{"formula": "fluorinated monoclinic HfO2(-111) surface (18.3 F/nm²)", "case": "C atom (bonded to H and 2 C, and to Hf of the surface) of intact adsorbed MgCp2, coverage 0.76 per nm²", "xc": "PBEsol ΔSCF on r2SCAN+rVV10 geometries", "remark": "its lab check passed, but had no case like this; the surface is metastable, as it has a lower form; partly dissociated, with a bond stretched by over 18%; a bond of the surface opens", "EB(C 1s) (adsorbate-free surface E_vac = 0, calibrated to one experimental line) [eV]": 291.25}